First-principles data

Q: What does HSE06 give for B2 IrAl (+1.5% strain along the [001] axis, no transverse cell relaxation)?
A: The calculated Eg is 0.00 eV.